First-principles data

Task: estimate the r2SCAN result for BeZnP4 [No. 78].
Answer: mean atomic volume 18 A^3/atom

Q: What does r2SCAN give for RhSiTe(001) [No. 61] (remark: on (001), with the saddle 0.04 eV below the gas)?
A: The DFT-r2SCAN reaction barrier for H2 dissociation starting from the free molecule and clean surface is 0 eV.

Q: What does r2SCAN+rVV10 give for RbLiBa2Hg2Se2S2F2(010) [No. 12]?
A: The surface energy per unit area is 0.4 J/m².

Task: estimate the r2SCAN result for Ge2MoN4 [No. 187] (temperature: 300, doping: 20).
Answer: complexity factor (n-type, 10²⁰ carriers/cm³, 300 K) 2.1, n-type PF_best/PF_worst at 300 K and the optimal doping for the best axis 892.6, p-type Fermi surface complexity factor N_v*K* at 10²⁰ cm⁻³ and 300 K 0.7 and p-type PF_best/PF_worst at 300 K and the optimal doping for the best axis 1.6

Task: estimate the r2SCAN+rVV10 result for HgCdBe2Se4 [No. 82].
Answer: mass density 6.10 g/cc, energy relative to the most stable decomposition products 26 meV per atom and cohesive energy (E_coh) 3.26 eV/atom

Q: What does r2SCAN+rVV10 give for tetragonal CsN3(112) [No. 140]?
A: The surface energy per unit area is 0.2 J/m².

Task: estimate the r2SCAN result for Ba4Ni21Ga11 [No. 25].
Answer: modulus of rigidity (G) 41 GPa and elastic modulus 103 GPa

Task: estimate the HISS result for CuGaSi2P4 [I-4].
Answer: theoretical electronic band gap at the HISS level 1.92 eV and offset of the lowest direct gap above the band gap calculated with HISS 0.00 eV

In experiments on SnO2 (rutile, P42/mnm), the band gap is 3.7 eV (0 K).
Task: estimate the HSE06 result for anatase-type SnO2 [I41/amd].
Answer: theoretical energy band gap 3.5 eV

Q: What does r2SCAN give for Mn2Rh2Sb [No. 115]?
A: The maximum atomic magnetic moment μ_max is 4.02 μB, the net magnetization is 0.79 T, the magnitude of the spin polarisation P at the Fermi energy is 2 % and the energy of the lowest non-ferromagnetic order relative to the ferromagnetic state is -41 meV per magnetic atom.

Q: What does r2SCAN give for ScRu2Ga(331) [No. 225]?
A: The electron work function is 3.9 eV.

Q: What does r2SCAN+rVV10 give for MoPo2(0001) [No. 194]?
A: The ionization potential (IP) is 4.5 eV.

Task: estimate the r2SCAN result for Hf5Pt2In4 [No. 62].
Answer: bulk modulus 127 GPa

Task: estimate the r2SCAN result for BaCd4Al12Te3Se6S12 [Fmm2].
Answer: mean atomic volume 26 A^3/atom

Task: estimate the r2SCAN+rVV10 result for Ba2CaCu2Si2 [R-3m].
Answer: mass density 4.17 g/cc, energy relative to the most stable decomposition products 47 meV per atom, cohesive energy (E_coh) 3.87 eV/atom and DOS at the Fermi level 0.40 per eV per atom

Task: estimate the r2SCAN result for Sr2CoMnSi2O10 [P-1].
Answer: modulus of rigidity (G) 72 GPa and elastic modulus 181 GPa

Task: estimate the HSE06 result for Ca3Sc4O9 [No. 38].
Answer: theoretical energy band gap 4.5 eV

Q: What does r2SCAN give for HfNb4O8 [No. 194]?
A: The modulus of rigidity (G) is 114 GPa and the elastic modulus is 279 GPa.

Q: What does r2SCAN give for AlTi2Nb26S48 [No. 162] (remark: the magnetic order is undecided)?
A: The magnetic moment per atom is 0.0 Bohr magnetons per atom.

Task: estimate the r2SCAN result for BeAl2GeN4 [No. 82].
Answer: formation energy from the elements -1.2 eV/atom

Task: estimate the r2SCAN+rVV10 result for Si3C2S2 [No. 115].
Answer: formation energy from the elements -0.4 eV/atom

Q: What does HSE06 give for SrTeSe3 [Pnma]?
A: The theoretical minimum vertical gap between the valence and conduction bands is 0.56 eV.

Q: What does PBEsol give for Os3IrAl5Si [P4mm]?
A: The theoretical energy band gap is 0.0 eV.

Q: What does r2SCAN give for CsRbBa2Hf2Ta2O12 [No. 63]?
A: The formation energy from the elements is -3.2 eV/atom.